DFT results

## LiInSe2 (Pna21), (120) surface
r2SCAN+rVV10 results
surface energy: 0.53 J/m²

## Au7MgBa12 (R-3), (11-20) surface
r2SCAN results
surface energy: 0.39 J/m²

## ZnPtMg (Cmcm), (131) surface
r2SCAN results
surface energy: 1.17 J/m²

## V3Nb5S20 (Cm), (20-1) surface
r2SCAN+rVV10 results
surface energy: 0.20 J/m²

## orthorhombic MoGe2, (102) surface
r2SCAN results
surface energy: 1.62 J/m²

## Cu8As (I4/mmm), (411) surface
r2SCAN results
surface energy: 1.34 J/m²

## Al3Th (P63/mmc), (30-31) surface
r2SCAN results
surface energy: 1.31 J/m²

## SrH2O (P4/nmm), (101) surface
r2SCAN results
surface energy: 0.46 J/m²

## Nb2W3Mo2 (R-3m), (0001) surface
r2SCAN results
surface energy: 3.35 J/m²

## Ga2Ta5C3 (R-3m), (01-18) surface
r2SCAN results
surface energy: 2.38 J/m²

## Ti2CaN3 (P-3m1), (01-12) surface
r2SCAN results
surface energy: 1.03 J/m²

## Au2CoO5 (P-1), (001) surface
r2SCAN results
surface energy: 0.57 J/m²